Task: estimate the DFT-r2SCAN result for Ge2 Hf1 Pt4 Y1 [P6̄m2].
Answer: phonon-limited basal-plane resistivity at 300 K 10.57 micro-ohm cm, c-axis ρe-ph at 300 K 182.1 micro-ohm cm, electron-phonon coupling parameter 0.204 and electron mean free path λ (300 K) 16.97 nm

Q: What does DFT-PBEsol give for Ag3 Cu2 Zr3 [P6̄2m]?
A: The density of electronic states g(E) within roughly 0.2 eV on either side of the Fermi level is 1.076 states/eV per atom, the GH is 32.30 GPa, the VRH Young's modulus is 88.97 GPa, the elastic constant C11 is 180.9 GPa, the elastic constant C12 is 89.46 GPa and the elastic constant C13 is 112.8 GPa.

Task: estimate the MACE-MPA-0 (machine-learned potential) result for Ga2 Ni4 Sc1 Zr1 [P6̄m2].
Answer: GH 58.23 GPa, VRH Young's modulus 152.4 GPa, elastic constant C11 221.5 GPa, elastic constant C12 105.8 GPa, elastic constant C13 84.28 GPa and elastic constant C33 204.9 GPa

Q: What does WC give for Au2 Li1 Si1 [Fm3̄m]?
A: The heat of formation is -0.34 eV per atom.